Crystal; Space group; System; Theory; Remark; Result
GaAs; F-43m; Si_Ga substitutional defect at a 90° Shockley partial with Ga core, Burgers vector 1/6⟨112⟩, line along ⟨110⟩, glide plane (111), core structure: glide set, with the double-period reconstruction, one defect per 16.0 Å of line; r²SCAN; "this method missed its lab check in Si; includes the potential of a charged line, which depends on the cell"; dislocation binding energy of the defect with charge +1, positive if attractive 0.69 eV
TiN; Fm-3m; in uniaxial strain normal to (100), lateral lattice held; r²SCAN; -; lowest vibrational frequency of a small supercell strained 6% in tension (rigid translations removed, imaginary shown as negative) 1.92 THz
gaseous BMeCl2⁻; -; doublet, anion of: dichloro(methyl)borane; ωB97X-D3(BJ); the ion is at best metastable; "R_B–C 1.596 angstrom; distance from central B to ligand Cl 1.876 angstrom; C-B-Cl bond angle 113 degrees; angle Cl-B-Cl 111 degrees"
phosphorus-substituted Al0.75Sc0.25N in the wurtzite structure at an anion-site concentration of 4.17%; -; σ = 0, single SQS configuration, Al36Sc12P2N46; HSE; not checked against measurements; "lattice parameter a 3.254 angstrom; cell length c 5.031 angstrom"
amorphous In-Ga-Zn-O (In:Ga:Zn = 4:1:1); -; "O atom (bonded to 4 In; 3.39 Å from the defect) at an O vacancy holding one H (charge +1; as H on metal; the missing O was bonded to 1 In and 2 Ga; nearest metals Ga at 1.8 Å, In at 2.3 Å, Ga at 2.7 Å, In at 3.6 Å and In at 3.6 Å)"; r²SCAN; "such values missed their lab check; a learned potential made the glass"; "¹⁷O quadrupolar coupling constant C_Q -3.40 MHz; asymmetry ηQ of the quadrupole coupling tensor 0.70"
unsupported (100) nanosheet comprising 8 cationic layers of t-ZrO2 (P42/nmc); -; indices based on a 3.6 × 3.6 × 5.2 Å unit cell, +3% in-plane biaxial strain, no adsorbates; r2SCAN+rVV10; "not checked against measurements; the film left that phase as it relaxed, and what it became depends on the search"; "out-of-plane distance between metal-ion layers 1 and 2, numbered from each free surface and averaged over the two 1.064 angstrom; out-of-plane distance between metal-ion layers 2 and 3, numbered from each free surface and averaged over the two 2.511 angstrom; out-of-plane distance between metal-ion layers 3 and 4, numbered from each free surface and averaged over the two 1.210 angstrom; out-of-plane distance between metal-ion layers 4 and 5, numbered from each free surface and averaged over the two 2.414 angstrom"
fluorinated (10-10) facet of wurtzite-phase ZnO carrying 11.9 F per square nanometre; -; reaction Zn(NMe2)* + F* → Zn vacancy + ZnF(NMe2)(g) at a top Zn atom (originally bonded to 4 F and 1 O), 1.34 nm² supercell; ωB97M-V//r2SCAN+rVV10; "not checked against measurements; the surface is metastable, as it has a lower form"; energy to desorb the etch product 3.37 eV
BN; F-43m; substitutional Ru on the B site, 1E20 defects/cc, defect charge +1, free-carrier scattering off; r2SCAN + T-matrix and Boltzmann transport; "this method missed its lab check on dopants that give free carriers; the defect's scattering is probably a little low"; phonon thermal conductivity at 300 K with defect-induced force-constant changes but no mass difference 438 W m⁻¹ K⁻¹
BHI2 adsorbed on Mo(110); -; -; r2SCAN+rVV10//rev-vdW-DF2; "the same calculation in rev-vdW-DF2 missed its lab check; some starts fell apart, so it may be short-lived"; "chemisorption or physisorption energy (negative if bound) -1.55 eV; formation energy relative to HI(g), BH3(g) and H2(g) -2.80 eV"
InGaZnO4; P2/m; oxygen–zinc divacancy, cations ordered, O site, first shell of 2 Ga + 2 Zn with mean distance 1.99 Å, m_tot = 0 μB at q = +2 and 1 μB at q = +1, metastable (not lowest-energy) state at q = +1; HSE; one charge is never the lowest (negative U); "configuration coordinate displacement ΔQ for the +2/+1 transition 4.13 amu^½ Å; maximum atomic displacement between charge states +2 and +1 0.32 angstrom"
β-Si3N4 (0001) facet functionalized with NH2 at 6.0/nm² and NH at 6.0/nm²; -; "surface Si atom (bonded to 4 N; 2.9 Å below the surface's top heavy atom; one of 9 alike)"; r2SCAN+rVV10; -; "smallest bond length d(Si–N) 1.71 angstrom; max. Si-N bond distance 1.74 angstrom"
reaction Co(Cp)* → Co* + (Cp)* on Co/Si-terminated CoSi(100); -; -; RPBE//rev-vdW-DF2; "a much lower path may exist; DFT didn't follow the whole path"; Ea from the adsorbed reactant 2.21 eV
amorphous HfO2 (6.7 OH nm⁻²) with co-adsorbed MoCl4 and Cl from MoCl5 dissociation; -; reaction MoCl4* + H2 → MoHCl3* + HCl, cell footprint 1.19 nm², gas pressure set to 10 Pa; transition-state theory on r2SCAN+rVV10; "not checked against measurements; one patch of a glass that a learned potential made"; "log10 of net reaction events per site per second at 150 °C, disregarding competing reactions -11.2; log10 of net reaction events per site per second at 250 °C, disregarding competing reactions -8.3; log10 of net reaction events per site per second at 350 °C, disregarding competing reactions -6.4; log10 of net reaction events per site per second at 450 °C, disregarding competing reactions -5.1"
an O vacancy near the interface of amorphous HfO2 on amorphous Al2O3; -; 0.9 Å into the amorphous HfO2 from interface 1, total charge 0, reaction: among the atoms of the O vacancy + H2, a step that breaks Hf-H, Hf-H and Al-H and forms Hf-H, Hf-H and Al-H; r2SCAN+rVV10; "one path at one site in one model; a more direct path may be much lower; not checked against measurements"; saddle-point energy relative to the neutral site and H2 at infinite separation 0.80 eV
amorphous SiO2 with 4.1 OH/nm²; -; "reaction O-H* + MoO2Cl2 → O-MoO2Cl* + HCl at a full inhibitor layer of butylphosphonic acid (bound by BuPO3H2 + OH* → PC4H10O3* + H2O; 3.4 per nm²), less one molecule per cell,, surface cell area 1.45 nm²"; rev-vdW-DF2//r2SCAN+rVV10; "not checked against measurements; one patch of a glass that a learned potential made; the slab has a lower form"; reaction energy with the products still adsorbed, referenced to the separated reactants -0.12 eV
4H-SiC; P63mc; As at an interstitial site; r²SCAN; "the guest may have taken a host atom's site; this charge state isn't settled"; "nearest-neighbour distance dNN of As (neighbour: C), charge +5 1.91 angstrom; nearest-neighbour distance dNN of As (neighbour: Si), charge +2 2.20 angstrom; nearest-neighbour distance dNN of As (neighbour: Si), charge +1 2.19 angstrom; nearest-neighbour distance dNN of As (neighbour: Si), charge 0 2.20 angstrom; nearest-neighbour distance dNN of As (neighbour: Si), charge -1 2.17 angstrom"